Computed values

r2SCAN+rVV10 predicts that Sn(SCN)2 (P-1) has a mean Bader charge (Sn) of 1.36 e, a mean Bader charge (C) of 0.55 e, a mean Bader charge (N) of -1.46 e and a mean Bader charge (S) of 0.23 e.
r2SCAN+rVV10 predicts that Ba2SrSiO (P4/mmm) has a mean Bader charge (Ba) of 1.20 e, a mean Bader charge (Sr) of 1.36 e, a mean Bader charge (Si) of -2.25 e and a mean Bader charge (O) of -1.51 e.
r2SCAN predicts that ZnPd₆Y (#123) has a mean Bader charge (Y) of 1.74 e, a mean Bader charge (Pd) of -0.38 e and a mean Bader charge (Zn) of 0.56 e.
r2SCAN gives Ni₃LaAs₂ (#12) a mean Bader charge (La) of 1.52 e, a mean Bader charge (Ni) of -0.04 e and a mean Bader charge (As) of -0.71 e.
r2SCAN gives C-type Pm₂O₃ a mean Bader charge (Pm) of 2.16 e and a mean Bader charge (O) of -1.44 e.
r2SCAN predicts that Fe2Co2Al7 (C2/m) has a mean Bader charge (Fe) of -2.97 e, a mean Bader charge (Co) of -2.37 e and a mean Bader charge (Al) of 1.53 e.
r2SCAN gives Y3Sc4 (C2/m) a mean Bader charge (Y) of 0.42 e and a mean Bader charge (Sc) of -0.22 e.
r2SCAN gives La2Rh4Ge3 (Cmce) a mean Bader charge (La) of 1.46 e, a mean Bader charge (Rh) of -0.71 e and a mean Bader charge (Ge) of -0.03 e.
r2SCAN+rVV10 predicts that BaRb₂GeBr₆ (#14) has a mean Bader charge (Rb) of 0.85 e, a mean Bader charge (Ba) of 1.54 e, a mean Bader charge (Ge) of 1.05 e and a mean Bader charge (Br) of -0.72 e.
r2SCAN predicts that Rb₃O₂F₂ (#71) has a mean Bader charge (Rb) of 0.88 e, a mean Bader charge (O) of -0.44 e and a mean Bader charge (F) of -0.88 e.
r2SCAN predicts that AuMgLaSi₂ (#119) has a mean Bader charge (La) of 1.50 e, a mean Bader charge (Mg) of 1.58 e, a mean Bader charge (Au) of -1.28 e and a mean Bader charge (Si) of -0.90 e.
r2SCAN+rVV10 gives InPS₄ (#112) a mean Bader charge (In) of 1.39 e, a mean Bader charge (P) of 1.39 e and a mean Bader charge (S) of -0.70 e.
r2SCAN+rVV10 predicts that C₈H₈CdN₄S₂ (#15) has a mean Bader charge (Cd) of 1.24 e, a mean Bader charge (C) of 0.22 e, a mean Bader charge (N) of -1.31 e, a mean Bader charge (H) of 0.25 e and a mean Bader charge (S) of 0.13 e.
r2SCAN+rVV10 predicts that PtCa₆P₂ (#189) has a mean Bader charge (Ca) of 1.30 e, a mean Bader charge (Pt) of -3.37 e and a mean Bader charge (P) of -2.21 e.
r2SCAN predicts that AlFeCr (#107) has a mean Bader charge (Cr) of 0.11 e, a mean Bader charge (Fe) of -1.16 e and a mean Bader charge (Al) of 1.05 e.
r2SCAN+rVV10 predicts that Ta₂CsS₄ (#58) has a mean Bader charge (Cs) of 0.82 e, a mean Bader charge (Ta) of 1.77 e and a mean Bader charge (S) of -1.09 e.